{"formula": "rock-salt SnSe", "sg": "Fm-3m", "case": "Re substituting for Sn, 1 in 16", "xc": "r2SCAN", "unit-cell parameter a [angstrom]": 5.976, "average distance from the dopant site to its 6 nearest neighbors [angstrom]": 2.606, "lattice volume change on a per-atom basis [%]": -2.299}